Computed values

compound & space group & system & functional & lowest optical phonon at the zone centre (negative if imaginary) [cm⁻¹] \\
\hline
GePb$_4$ & R$\bar{3}$m, #166 & - & GGA-PBE & 14.30 \\
WMoSTe$_3$ & P3m1, #156 & +2% uniaxial strain parallel to [1$\bar{1}$00] & rVV10 & 21.61 \\